An Ir$_{Ge}$ center in rutile GeO$_{2}$ (charge +1, S = 1, approximately D2h symmetry) was studied in PBEsol on HSE06 geometries, where its sum of Ge atomic spin populations equals 0.01 electrons, its sum of Ir atomic spin populations equals 0.99 electrons and its sum of O atomic spin populations equals 1.00 electrons. A Mn$_{i}$ center in zinc-blende SiGe (ordered alloy, paramagnetic S = 3/2 centre, net charge 0, ~C3v) was studied in hybrid DFT (HSE06) (remark: the ground state is unsure), where its sum of Ge atomic spin populations equals -0.37 electrons, its sum of Mn atomic spin populations equals 3.60 electrons and its sum of Si atomic spin populations equals -0.24 electrons.